Calculated properties

| Compound | Symmetry | Case | Method | Remark | Result |
|---|---|---|---|---|---|
| amorphous InGaZnO4 of low density (5.24 g/cm³) | - | O atom (neighbours Zn at 1.94 Å (which has 4 O), Zn at 2.05 Å (4 O), In at 2.11 Å (4 O), In at 2.41 Å (6 O)), defect-free, quenched sample 4, 1 eV broadening, energy scale calibrated to ZnO's measured peak | LAK with a full core hole on r2SCAN geometries | such values missed their lab check; a learned potential made the glass | O K-edge absorption threshold (taken at a cross-section of 0.25 Mb) 531.64 eV; center of mass of the O K-edge XAS spectrum between 528 and 548 eV 538.04 eV; O K-edge XANES peak energy (peak 1 of 3) 534.1 eV; energy of the 2nd of 3 maxima in the oxygen K-edge X-ray absorption spectrum 535.9 eV; energy of the 3rd of 3 absorption maxima at the oxygen K edge 543.1 eV |
| monoclinic HfO2 | P21/c | Os on Hf's site, net spin 0 μB at charge -2 and 1 μB at charge -3 | HSE06 hybrid DFT | one charge is never the lowest (negative U) | (3−/2−) thermodynamic transition level above the valence band edge 5.05 eV; (3−/2−) thermodynamic transition level below the conduction band edge 0.67 eV |
| product complex of the gas-phase ligand exchange Ru(Me-amd)2(CO)2 + BH3 → RuH(Me-amd)(CO)2 + BH2N(C(CH3)(NCH3))(CH3) | - | singlet; Me-amd: N,N'-dimethylacetamidinate | ωB97X-D3(BJ) | - | distance between the B and N atoms that become bonded in the reaction 1.55 Å; Mayer bond order of the B–N bond formed in the reaction 0.89 |
| Ir(111) slab with a CH2CHCHCH2 adsorbate layer | - | supercell area of 1.03 nm² | optB88-vdW//rev-vdW-DF2 | a forced packing, past saturation | average chemisorption or physisorption energy per adsorbate at 4.8 per nm², negative if bound -0.60 eV |
| formation of the OAc⁻ fragment ion from gas-phase Pd(OAc)2⁻ by neutral loss of Pd(OAc) | - | - | ωB97M-V//ωB97X-D3(BJ) | not checked against measurements | dissociation energy at 0 K 2.32 eV |
| free-standing 2H-WTe2 monolayer with Te at the W site | - | - | r2SCAN+rVV10 + SOC | such values missed their lab check | (2−/−) thermodynamic transition level above the valence band edge 1.10 eV; (2−/−) thermodynamic transition level below the conduction band edge -0.25 eV; ε(-1/-2) − E_vac -3.49 eV |
| bare α-Al2O3(0001) | - | surface Al atom (bonded to 3 O, and to Cl of the adsorbate; 0.5 Å above the adsorbate-free surface's top heavy atom) beside intact adsorbed BCl3, coverage 0.73 per nm² | HSE06 ΔSCF on r2SCAN+rVV10 geometries | its lab check passed, but had no case like this; at best metastable, as a reacted form is lower; a bond of the surface opens | Al 2p3/2 core-level shift with respect to the substrate line 0.97 eV |
| ruthenium metal | P63/mmc | ledge along [1-210] characteristic of vicinal planes tilted towards (10-10) from the (10-11) face, monolayer-high step on the unreconstructed (30-32) vicinal surface, 13.4 Å wide terraces with closely spaced top two planes, edge termination second lowest in PBEsol energy, with 6-fold coordinated Ru as its least coordinated atom | r2SCAN+rVV10 on rescaled PBEsol geometries | this method missed its lab check; run without spin, though a magnetic state lies lower; depends on the convention for the terraces' area, here their perpendicular projection | ledge formation energy per edge repeat unit 807 meV; step line energy 298.8 meV/Å |
| the gas-phase reaction SiCl3(NEt2) → SiCl2(NEt2) + Cl | - | - | PBE0-D3(BJ) | - | enthalpy of bond dissociation at 298 K 450.3 kJ mol⁻¹; reaction entropy at 298 K and 1 bar 144 J/(mol K) |
| beta-silicon nitride | P63/m | O interstitial migration, path: the lowest for long-range travel along one line, charge -2 | HSE06 hybrid DFT | a rival form or path lies close; not checked against measurements | volume of migration, defined as +∂E_m/∂p -2.1 Å³; strain derivative of the migration barrier for biaxial strain in the (001) plane (tensile positive) 100 meV/%; minimum strain derivative of the migration barrier over orientations, uniaxial stress along [100] (tensile strain positive) -16 meV/%; largest (most positive) strain coefficient of the migration energy among orientations, under uniaxial tension along [100] 56 meV/% |
| Si dangling bond bonded to two O atoms and one Si atom near the interface between SiO2 and Si(110) | - | 1.4 Å into the amorphous SiO2 from interface 1, total charge 0, reaction: Si• + H2O → Si-OH + H | HISS | one path at one site in one model; the released atom ends up bonded, not free; an end point may not be fully relaxed; the path dips below its start; not checked against measurements | total-energy change from initial to final state -0.52 eV |
| In2O3 (Ia-3) with Y on 6.25% of the In sites (1.9×10²¹ cm⁻³) | - | periodic array of neutral dopants, site beside 6 O, at the undoped r2SCAN lattice, site symmetry 2, no spin-orbit coupling | TASK on r2SCAN geometries | not checked against measurements; another form is close in energy, and other methods may prefer it | change in energy with doping of the lowest level arising from valence band edge splitting -0.106 eV; Bloch spectral weight of the lowest level of the split VBM 18 %; doping shift ΔE_v of the second-lowest-energy component of the split VB edge -0.014 eV; spectral weight of the second-lowest VBM-derived level 76 % |